Calculated properties

[r2SCAN meta-GGA] Sr2Mg6Si3 (P-62m): closest Mg–Si contact distance = 2.64 Å, closest Sr–Mg contact distance = 3.42 Å
[r²SCAN+rVV10] RbK2Ag3P2 (R-3m): closest Ag–P contact distance = 2.45 Å, closest K–P contact distance = 3.24 Å, closest Rb–K contact distance = 3.74 Å
[r²SCAN+rVV10] Ag(O2)F (Cmcm): O–O nearest-neighbor distance = 1.22 Å, closest Ag–F contact distance = 2.17 Å
[r2SCAN meta-GGA] NaSbBr2F4 (P42/m): closest Sb–F contact distance = 1.93 Å, closest Na–F contact distance = 2.31 Å, closest Sb–Br contact distance = 2.48 Å
[r2SCAN meta-GGA] CuInCr4S8 (R3m): closest Cu–S contact distance = 2.29 Å, closest Cr–S contact distance = 2.32 Å, closest In–S contact distance = 2.54 Å
[r2SCAN meta-GGA] HfZrAg3 (P4/nmm): Ag–Ag nearest-neighbor distance = 2.85 Å, closest Hf–Ag contact distance = 2.93 Å, closest Zr–Ag contact distance = 2.93 Å
[r2SCAN meta-GGA] CaPdAu11 (C2/m): Au–Au nearest-neighbor distance = 2.72 Å, closest Pd–Au contact distance = 2.74 Å, closest Ca–Au contact distance = 3.20 Å
[r2SCAN meta-GGA] ordered Rb0.5K1.5ZnPb (Pm): closest Zn–Pb contact distance = 2.66 Å, closest K–Pb contact distance = 3.72 Å, K–K nearest-neighbor distance = 3.77 Å, closest Rb–K contact distance = 3.78 Å